Compound  Case  Method  Remark  0 K formation energy E_form relative to wurtzite bulk (P63mc) and H₂O(g) [meV per cation]  Relative energy of the parent bulk structure with respect to wurtzite (P63mc) [meV per cation]
isolated (110)-oriented ZnO slab with 10 cation planes, cut from the F-43m zinc blende structure  Miller indices referred to a 4.5 × 4.5 × 4.5 Å cell, 2×2 surface cell, 3 H₂O adsorbed per 58 Å² cell on each surface  r2SCAN on r2SCAN+rVV10 geometries  not checked against measurements  32.3  17.6